With PBEsol, we obtain for cubic Cu3Zn3P4 (P-43m, cubic) a N(E) within ~0.2 eV of EF of 0.392 states/eV per atom.
Calculations on monoclinic In3GaN3As (Pm, monoclinic) with r2SCAN+D3(BJ) yield a N(E) within ~0.2 eV of EF of 0.103 states/eV per atom.
Calculations on cubic PdCuAuSn (F-43m, cubic) (pressurized to 5 GPa) with PBE yield a N(E) within ~0.2 eV of EF of 0.382 states/eV per atom and a Fermi-surface average of vF of 8.716 10⁵ m/s.
With WC, we obtain for hexagonal ZrMoN2 (P-6m2, hexagonal) a N(E) within ~0.2 eV of EF of 0.417 states/eV per atom and a Fermi-surface average of vF of 4.686 10⁵ m/s.